HSE12s predicts that Gd3GaO in Pm-3m (-2.4% uniaxial strain along [001]) (remark: not the ground state) has a calculated electronic band gap of 0.00 eV.
PBEsol predicts that GdNaSe2 in R-3m, No. 166 (under biaxial strain of -1.6% in the (0001) plane) has a calculated electronic band gap of 1.29 eV.